First-principles data

At the LDA level, a 2D form of manganese thiophosphate [#12] (layer count 1) (remark: not the ground state) shows a largest spin moment on one atom of 4.427 μB.